Computed values

* Al₄Ga₃AgTl₂S₁₂ in P2₁, temperature: 150: DFT (r2SCAN) lattice thermal conductivity κL in the c direction at 150 K from the phonon BTE with the r2SCAN functional 0.45 W/mK